{"formula": "antimony sulfochloride", "sg": "R3m, No. 160", "xc": "r²SCAN+rVV10", "density ρ [g/cc]": 3.93, "decomposition energy ΔE_d (compound minus competing phases) [meV per atom]": 100, "cohesive energy [eV atom⁻¹]": 2.98}
{"formula": "AlO4RbTi", "sg": "Pna2_1, No. 33", "xc": "r2SCAN meta-GGA", "density ρ [g/cc]": 3.12, "decomposition energy ΔE_d (compound minus competing phases) [meV per atom]": 5, "cohesive energy [eV atom⁻¹]": 5.97}
{"formula": "Al2BaTe4", "sg": "P4/nbm, No. 125", "xc": "r²SCAN+rVV10", "density ρ [g/cc]": 4.75, "decomposition energy ΔE_d (compound minus competing phases) [meV per atom]": -70, "cohesive energy [eV atom⁻¹]": 3.88}
{"formula": "Cu2Fe2Mo3O12", "sg": "Pbcn, No. 60", "xc": "r²SCAN+U", "density ρ [g/cc]": 4.11, "decomposition energy ΔE_d (compound minus competing phases) [meV per atom]": 52}
{"formula": "BaHfP2", "sg": "I-42d, No. 122", "xc": "r2SCAN meta-GGA", "density ρ [g/cc]": 5.21, "cohesive energy [eV atom⁻¹]": 4.94}
{"formula": "ScNbO4", "sg": "C2/m", "xc": "r2SCAN meta-GGA", "density ρ [g/cc]": 4.08, "decomposition energy ΔE_d (compound minus competing phases) [meV per atom]": 21, "cohesive energy [eV atom⁻¹]": 6.96}
{"formula": "rocksalt tantalum carbide", "expt.": "density = 14.3 g/cm³ (face-centred cubic), cohesive energy = 391 kcal/mol", "xc": "r2SCAN meta-GGA", "density ρ [g/cc]": 14.43, "decomposition energy ΔE_d (compound minus competing phases) [meV per atom]": -30, "cohesive energy [eV atom⁻¹]": 8.44, "electronic DOS g(E_F) [per eV per atom]": 0.30}
{"formula": "Ga3Ge4Ni4", "sg": "R-3, No. 148", "xc": "r2SCAN meta-GGA", "density ρ [g/cc]": 7.67, "decomposition energy ΔE_d (compound minus competing phases) [meV per atom]": 58, "cohesive energy [eV atom⁻¹]": 4.10, "electronic DOS g(E_F) [per eV per atom]": 0.32}